trigonal MgCl2(0001) grown on cubic Li2O(111)
functional: r2SCAN+rVV10
work of separation: 0.196 J/m²
shortest distance across: 2.80 Å
interface dipole: -0.170 eV